Calculated properties

LAK on r2SCAN geometries run on amorphous InGaZnO4 with a low mass density of 4.75 g cm⁻³, O atom (bonded to 1 In and 2 Ga; to 2 In and 2 Ga without the defect; 3.39 Å from the defect) at an O vacancy holding one H (charge -1; as H on metal; the missing O was bonded to 1 In, 1 Ga and 1 Zn; nearest metals In at 2.0 Å, Zn at 2.0 Å, Ga at 2.0 Å, Ga at 3.0 Å and Zn at 3.7 Å) (remark: such values missed their lab check; a learned potential made the glass; it may ionize in a larger cell; metals trap two of the electrons, and in HSE06 such forms are almost never as stable as charge +1) finished: quadrupole coupling C_Q of ¹⁷O = 4.46 MHz